DFT results

At the r2SCAN meta-GGA level, a Zn atom (neighbours O at 1.85, 1.85 and 1.95 Å; nearest metal Zn at 2.96 Å; 2.29 Å from the defect) at an O vacancy (charge +2; the missing O was bonded to 2 Ga and 1 Zn; nearest metals Ga at 2.3 Å, Zn at 2.3 Å, Ga at 2.4 Å, Ga at 3.1 Å and Ga at 3.4 Å) in amorphous oxide of Ga and Zn in the atomic ratio 2:1 (remark: not checked against measurements; a learned potential made the glass; without the cell's charged background, about 0.2 eV higher per unit of positive charge; with the core hole its sign may differ) shows an initial-state Zn 1s core-level binding energy shift relative to the Zn average in the defect-free film of 0.34 eV and a change in the atom's initial-state Zn 1s binding energy on introducing the defect of 0.93 eV.
At the r2SCAN meta-GGA level, a Zn atom (bonded to 4 O; 3.40 Å from the defect) at an O vacancy (charge +2; the missing O was bonded to 4 Zn; nearest metals Zn at 2.1 Å, Zn at 2.4 Å, Zn at 2.5 Å, Zn at 2.5 Å and Zn at 3.0 Å) in amorphous oxide of Ga and Zn in the atomic ratio 1:5 (remark: not checked against measurements; a learned potential made the glass; without the cell's charged background, about 0.2 eV higher per unit of positive charge; with the core hole its sign may differ) shows an initial-state Zn 1s core-level binding energy shift relative to the Zn average in the defect-free film of -0.07 eV and a change in the atom's initial-state Zn 1s binding energy on introducing the defect of 0.08 eV.